Simulation summary

Within r²SCAN on r²SCAN+rVV10 geometries, a C atom (bonded to 2 H, O and C) of intact adsorbed EtOH on pristine p(2×2)-reconstructed Si(100) with buckled dimers (adsorbed at a surface density of 0.85 × 10¹⁴ per cm²) is found to have a Bader charge on C in the ground state of 0.33 e.
An O atom (neighbours Ga at 1.93 Å (which has 4 O), In at 2.16 Å (5 O), In at 2.25 Å (6 O), In at 2.38 Å (4 O); 2.67 Å from the defect) at an O vacancy (charge +1; the missing O was bonded to 3 In and 1 Zn; nearest metals In at 1.4 Å, In at 2.5 Å, In at 2.6 Å, Zn at 2.6 Å and Zn at 3.6 Å) in amorphous InGaZnO_x (In/Ga/Zn molar ratio 2/1/1) was studied in HSE06 on r²SCAN geometries (remark: not checked against measurements; a learned potential made the glass; it may ionize in a larger cell; this form is never the stable one in HSE06), where its ¹⁷O isotropic hyperfine coupling constant equals -122 MHz, its principal ¹⁷O hyperfine coupling constant of smallest magnitude equals -112 MHz, its oxygen-17 principal hyperfine parameter A of intermediate magnitude equals -113 MHz and its ¹⁷O hyperfine principal value (largest in magnitude) equals -140 MHz.
Within r²SCAN with HSE06 band edges, a W-on-In substitution in ZnInGaO₄ in R3m (remark: a further charge may be stable) is found to have a highest stable charge q of 3 e and a lowest stable defect charge state of 0.00 e.
an extra F atom in amorphous W2N (mean over cells, without zero-point energy) was studied in r2SCAN meta-GGA (remark: not checked against measurements; a cell of the glass isn't fully settled; leaves out a cell with no converged saddle; for H in metallic glasses such barriers are mostly above the measured ones; a learned potential made the glass), where its per-atom activation energy of the permeation coefficient with F₂ gas as the reference state equals -0.15 eV.